crystal; system; method; remark; interatomic distance between the reacting hafnium and fluorine atoms at the transition state [Å]; interatomic distance between the reacting chlorine and aluminum atoms at the transition state [Å]; interatomic distance between the reacting hafnium and chlorine atoms at the transition state [Å]; interatomic distance between the reacting fluorine and aluminum atoms at the transition state [Å]
a-Al2O3 with 7.2 F/nm²; "reaction F* + HfCl4 → Cl* + HfFCl3 at a full inhibitor layer of aniline (bound by aniline → aniline*; 0.9 per nm²), 1.11 nm² cell"; r2SCAN+rVV10; "one patch of a glass that a learned potential made; the slab has a lower form"; 2.15; 2.99; 2.49; 1.73